PBEsol predicts that a neutral Zr-site vacancy (site 2 of 3) in Zr$_{3}$HfSb$_{2}$As$_{2}$ in P3m1 (32-atom cell, chemical potentials of the pure elements) has a formation enthalpy of 3.19 eV.

MACE-MPA-0 (machine-learned potential) gives a neutral O-site vacancy (site 2 of 3) in Zn$_{2}$CdO$_{3}$ in Cc (36-atom cell, chemical potentials of the pure elements) a formation enthalpy of 3.74 eV.

PET-OMAD-S (machine-learned potential) predicts that a neutral Nb-site vacancy in AuNb$_{2}$C in R$\bar{3}$m (28-atom cell, chemical potentials of the pure elements) has a formation enthalpy of 3.91 eV.

PBEsol gives a neutral native Ni interstitial in Ni$_{2}$RhSc$_{4}$ in R$\bar{3}$m (28-atom cell, chemical potentials of the pure elements) a formation enthalpy of -1.17 eV.

SevenNet-0 (machine-learned potential) predicts that neutral P on the Al site (next to 4 Sb) in Al$_{2}$In$_{3}$P$_{3}$Sb$_{2}$ in Cm (30-atom cell, chemical potentials of the pure elements) has a formation enthalpy of 1.20 eV.

r2SCAN gives neutral Li at an interstitial site in AgKFr$_{2}$F$_{6}$ in Fm$\bar{3}$m (30-atom cell, chemical potentials of the pure elements) a formation enthalpy of -4.08 eV.

LDA predicts that neutral W on the Se site (site 1 of 4) in W$_{3}$TaSe$_{8}$ in Imm2 (24-atom cell, chemical potentials of the pure elements) (remark: doubtful: it includes the strain energy of another functional's geometry) has a formation enthalpy of 4.77 eV.

PBEsol predicts that a neutral Ge-site vacancy (10-fold site) in Rh$_{6}$BaGe$_{4}$ in P$\bar{6}$m2 (33-atom cell, chemical potentials of the pure elements) has a formation enthalpy of 3.50 eV.

HSE06 gives a neutral H-site vacancy (site 2 of 4) in AlH$_{3}$ in Cmcm (supercell size: 72 atoms, chemical potential limit: Al-rich) (remark: doubtful: it includes the strain energy of another functional's geometry) a formation enthalpy of 1.34 eV.

LDA gives a neutral As-site vacancy (8-fold site) in Cu$_{2}$K$_{3}$RbAs$_{2}$ in Pm (32-atom cell, chemical potentials of the pure elements) (remark: doubtful: it includes the strain energy of another functional's geometry) a formation enthalpy of 3.69 eV.

SevenNet-0 (machine-learned potential) gives a neutral Ni-site vacancy in Ni$_{3}$Cr in P6$_{3}$/mmc (supercell size: 24 atoms, chemical potential limit: Ni-rich) a formation enthalpy of 1.64 eV.

HSE06 gives a neutral Al-on-Pd antisite (site 3 of 4) in Zr2Pd9Al in P4/mmm (24-atom cell, from the pure elements) (remark: doubtful: it includes the strain energy of another functional's geometry) a formation enthalpy of 1.31 eV.

HSE06 predicts that a neutral Ga-site vacancy (site 2 of 3) in Ga$_{4}$NiRh$_{3}$Ca$_{2}$ in P$\bar{4}$m2 (30-atom cell, chemical potentials of the pure elements) (remark: doubtful: it includes the strain energy of another functional's geometry) has a formation enthalpy of 2.19 eV.

PET-OMat-S (machine-learned potential) gives a neutral vacant P site (Va$_{P}$) in CaO$_{8}$P$_{2}$Ti in C2/m, monoclinic (36-atom supercell, elemental reference states) a formation enthalpy of 10.32 eV.

PBEsol predicts that a neutral C vacancy (site 2 of 2) in TaNbC2 in R3m (28-atom cell, from the pure elements) has a formation enthalpy of 2.18 eV.

HSE06 predicts that a neutral Ga-site vacancy (site 3 of 3) in ordered Ga$_{0.5}$Al$_{0.5}$As in Pm (48-atom cell, chemical potentials of the pure elements) (remark: doubtful: it includes the strain energy of another functional's geometry) has a formation enthalpy of 4.74 eV.

PBEsol gives a neutral Cs-site vacancy in Cs$_{2}$TeCl$_{4}$Br$_{2}$ in I4/mmm (36-atom cell, chemical potentials of the pure elements) a formation enthalpy of 4.72 eV.

r2SCAN gives a neutral Zn-on-Mg antisite in MgAg5Zn2 in I4/mcm (32-atom cell, from the pure elements) a formation enthalpy of 0.28 eV.

PBEsol predicts that a neutral Zn-site vacancy (6-fold site) in Al$_{2}$Zn$_{13}$ in R$\bar{3}$m (supercell size: 30 atoms, chemical potential limit: Al-rich) has a formation enthalpy of 0.72 eV.

PBEsol predicts that neutral Ga on the Co site in GaCoFe in I4mm (27-atom cell, chemical potentials of the pure elements) has a formation enthalpy of 0.98 eV.

r2SCAN predicts that a neutral vanadium-site vacancy in V$_{2}$CS in R$\bar{3}$m (28-atom cell, chemical potentials of the pure elements) has a formation enthalpy of 2.12 eV.

PBEsol predicts that a neutral Al-site vacancy (site 1 of 6) in Al$_{6}$Ni$_{3}$NbTa$_{2}$ in Cm (36-atom cell, chemical potentials of the pure elements) has a formation enthalpy of 2.12 eV.

r2SCAN predicts that a neutral Ca-site vacancy (site 2 of 2) in AuCa$_{2}$Sr$_{2}$ in C2/m (30-atom cell, chemical potentials of the pure elements) (remark: doubtful: a label or description may not fit the structure that was computed) has a formation enthalpy of 0.91 eV.

r2SCAN+SOC gives a neutral Ba-site vacancy (9-fold site) in Pt$_{5}$Ba$_{8}$ in Amm2 (supercell size: 26 atoms, chemical potential limit: Pt-rich) (remark: doubtful: it includes the strain energy of another functional's geometry) a formation enthalpy of 0.46 eV.

HSE06 predicts that a neutral O-site vacancy in ZrSrTeO$_{6}$ in P312 (27-atom cell, chemical potentials of the pure elements) (remark: doubtful: it includes the strain energy of another functional's geometry) has a formation enthalpy of 3.19 eV.

MS-B86bl predicts that neutral Te on the Sb site in Y$_{2}$SbTe in R$\bar{3}$m (28-atom cell, chemical potentials of the pure elements) (remark: doubtful: it includes the strain energy of another functional's geometry) has a formation enthalpy of -0.24 eV.

PBEsol gives a neutral Au vacancy in NiAu3As8 in R-3 (24-atom cell, from the pure elements) a formation enthalpy of 1.46 eV.

MACE-MPA-0 (machine-learned potential) gives a neutral Cd vacancy (next to 1 Se and 3 Te) in Cd4HgSeTe4 in Cm (30-atom cell, from the pure elements) a formation enthalpy of 1.51 eV.

PET-OMAD-S (machine-learned potential) gives neutral C on the S site (next to 3 Sc and 3 Y) in Sc$_{3}$YC$_{2}$S$_{2}$ in P3m1 (32-atom cell, chemical potentials of the pure elements) a formation enthalpy of 6.15 eV.

PBEsol gives neutral Zn on the Mg site in HfZnMgO$_{4}$ in Imma (28-atom cell, chemical potentials of the pure elements) a formation enthalpy of 2.84 eV.

PBEsol predicts that neutral Nb on the Hf site in NbZr$_{3}$HfN$_{5}$ in I4mm (50-atom cell, chemical potentials of the pure elements) (remark: doubtful: the cells may differ in a second way, such as a distortion that only some of them made, so their differences needn't come from the stated change) has a formation enthalpy of 1.32 eV.

HSE06 gives a neutral Nb vacancy in Ta3Nb2N5 in P-6m2 (40-atom cell, from the pure elements) (remark: doubtful: it includes the strain energy of another functional's geometry) a formation enthalpy of 4.70 eV.